Calculated properties

At the SevenNet-0 (machine-learned potential) level, a cobalt atom occupying an iridium lattice site (site 2 of 2) in IrTa (Pmma, #51) (1 of 12 replaced) shows a ΔE_sub of 1.23 eV.